{"compound": "antipolar Pbca Hf0.5Zr0.5O2 (100) slab in vacuum (6 cation layers)", "system": "indexed on a 10.0 × 5.2 × 5.1 Å cell, Hf and Zr in alternate planes, with 2 HF taken up on each face per 27 Å² cell", "method": "r2SCAN+rVV10", "remark": "not checked against measurements", "mean cation Bader charge in cation layer 1 (counted from the surface, mean of both faces) [e]": 2.71, "mean cation Bader charge in cation layer 2 (counted from the surface, mean of both faces) [e]": 2.67, "mean cation Bader charge in cation layer 3 (counted from the surface, mean of both faces) [e]": 2.67}
{"compound": "a free-standing (0001) film of 10 cation layers cut from wurtzite (P63mc) ZnO", "system": "2×2 cell, with 2 × (OH⁻ added on the positive face and H⁺ added on the negative face) per 36 Å² cell", "method": "r2SCAN+rVV10", "remark": "not checked against measurements", "mean cation Bader charge in cation layer 1 (counted from the polarization's positive face) [e]": 1.29, "mean cation Bader charge in cation layer 2 (counted from the polarization's positive face) [e]": 1.27, "mean cation Bader charge in cation layer 3 (counted from the polarization's positive face) [e]": 1.27, "mean cation Bader charge in cation layer 4 (counted from the polarization's positive face) [e]": 1.27, "mean cation Bader charge in cation layer 5 (counted from the polarization's positive face) [e]": 1.27, "mean cation Bader charge in cation layer 6 (counted from the polarization's positive face) [e]": 1.27}